- (101) surface of α-cristobalite SiO₂ with a single-silanol density of 4.9 nm⁻², C atom (in C2H5Cl3W; bonded to 3 H and C) of the adsorbed product of the step O-WCl4* + BEt3 → O-WEtCl3* + BEt2Cl (earlier: WCl5 binds at O-H and loses Cl as HCl), at a coverage of 0.61/nm²: PBEsol ΔSCF on r²SCAN+rVV10 geometries (remark: not checked against measurements; the product may have lower forms) core-level C 1s binding-energy shift (relative to C bonded to 3 H and C in gaseous BEt3) -0.16 eV
- hydroxylated α-Al2O3(0001), with 15.3 bridging OH per nm², C atom (in C2H7NSi; bonded to 3 H and N; one of 2 alike) of the adsorbed product of the step O-H* + O-SiH(NMe2)2* → (O)2SiH(NMe2)* + HNMe2 (earlier: SiH(NMe2)3 binds at O-H and loses NMe2 as HNMe2), coverage 0.73 per nm²: PBEsol ΔSCF on r²SCAN+rVV10 geometries (remark: not checked against measurements; the product may have lower forms) core-level C 1s binding-energy shift (relative to C bonded to 3 H and N in gaseous SiH(NMe2)3) -1.39 eV